Computed values

aqueous [Hf(C6H4O2)(OH)3(H2O)]⁻ ion, distorted octahedral, singlet, ligand bound by 2 phenolic O; ligand, in any protonation state: catecholate by B3LYP-D4/C-PCM with no outer waters => shortest bond length from Hf to the ligand's phenolic O 2.132 Å, longest bond length from Hf to the ligand's phenolic O 2.147 Å, minimum Hf–OH bond distance 2.034 angstrom, maximum Hf–OH bond distance 2.044 angstrom, length of the Hf–O(aqua) bond 2.389 angstrom